Computed values

compound & symmetry & case & method & result \\
\hline
TlCuAgInCl$_6$ & R3 & - & r2SCAN meta-GGA & one-third of the trace of the high-frequency dielectric tensor 3.503; mean long-wavelength refractive index 1.872 \\
RbKAgRhH$_6$ & P3m1 & - & r2SCAN meta-GGA & one-third of the trace of the high-frequency dielectric tensor 3.413; mean long-wavelength refractive index 1.847; n$_e$ − n$_o$ 0.401 \\
Cs$_2$PbBrI$_3$ & Immm & biaxially strained by +0.8% in the (001) plane & GGA-PBEsol & one-third of the trace of the high-frequency dielectric tensor 4.234; mean long-wavelength refractive index 2.058 \\
LiLuSi$_2$O$_6$ & R$\bar{3}$ & - & r2SCAN meta-GGA & one-third of the trace of the high-frequency dielectric tensor 3.125; mean long-wavelength refractive index 1.768; n$_e$ − n$_o$ 0.120 \\